BaPtAuGe2 (space group I-4m2) was studied in optPBE-vdW, where its formation energy equals -0.6 eV atom⁻¹.

FrRuF6 (space group R-3) was studied in DFT (PBEsol) (remark: doubtful: two programs disagree under PBEsol), where its formation energy equals -2.1 eV atom⁻¹.

CaPb2WO6 (space group C2/m) was studied in DFT (r2SCAN), where its formation energy equals -2.2 eV atom⁻¹.

YZrO2 (space group P4/mmm) was studied in RPA@r2SCAN, where its formation energy equals -2.7 eV atom⁻¹.

Within PET-OMat-S+D3(BJ) (machine-learned potential), calcium nitride chloride (space group R-3m) is found to have a formation energy of -1.8 eV atom⁻¹.

Within DFT (r2SCAN), Al2NP (space group P3m1) is found to have a formation energy of -0.9 eV atom⁻¹.

Li5Ni (space group P-62m) was studied in DFT (r2SCAN), where its formation energy equals 0.1 eV atom⁻¹.

Within hybrid DFT (HSE06), La2Zn2I (space group P-6m2) (remark: doubtful: it includes the strain energy of another functional's geometry) is found to have a formation energy of -0.8 eV atom⁻¹.

Within hybrid DFT (HSE06), HfGaAl2 (space group P4/mmm) is found to have a formation energy of -0.4 eV atom⁻¹.

perovskite MgGeO3 (space group Pnma) was studied in hybrid DFT (HSE06), where its formation energy equals -2.1 eV atom⁻¹. When MgGeO3 (phase not stated) is measured, the formation enthalpy is -1208.3 kJ/mol (298 K).

VCr2 (space group Fd-3m) was studied in hybrid DFT (HSE06), where its formation energy equals 0.8 eV atom⁻¹.

Within DFT (PBEsol), LuTaSe4 (space group C2/c) is found to have a formation energy of -1.0 eV atom⁻¹.